Simulation summary

According to DD-PBE0 on HSE06 geometries, S on O's site in bixbyite In2O3 [Ia-3] (charge +1, spin 1/2, about C1 symmetry, nucleus: In with 6 O at 2.16 to 2.23 Å, 3.5 Å from the atom with the most spin) (remark: this charge is never the stable one) has a quadrupole coupling eQVzz/h of ¹¹⁵In of 165 MHz and a net spin on the atom (in its Voronoi cell) of -0.004 electrons.